Compound, Space group, Case, Functional, Remark, Substitution energy [eV]
stannite Cu2ZnSiTe4, I-42m, "Sn substituting for Te, 1 in 16", PBEsol, -, 1.4
rhombohedral Y3Pd2, No. 148, "substitutional scandium on the yttrium site (ScY) (10-fold site), 1 out of 18", HSE06, -, 0.1
cubic NbIr7, No. 225, "substitutional silver on the iridium site (AgIr) (next to 12 Ir), 1 out of 28", r2SCAN, doubtful, 1.1
β′-TiNi2Al, -, "substitutional iron on the aluminum site (FeAl), 1 out of 8", SevenNet-l3i5 (machine-learned potential), -, 1.7